Calculated properties

Calculations on a missing germanium atom near the interface of pseudomorphic Si<sub>0.5</sub>Ge<sub>0.5</sub> on Si(001) (z = 3.5 Å into Si<sub>0.5</sub>Ge<sub>0.5</sub>, with z = 0 at interface 1, site surrounded by 2 Ge and 2 Si nearest neighbours) with TASK (remark: one site in one model; shallow levels aren't counted; a nearby site is lower; a lower state of another sort isn't counted) yield a q(E<sub>F</sub> = E<sub>VBM</sub>), Si<sub>0.5</sub>Ge<sub>0.5</sub> of 0.00 e and a lowest-energy charge state with the Fermi level at the Si<sub>0.5</sub>Ge<sub>0.5</sub> CBM of -2 e.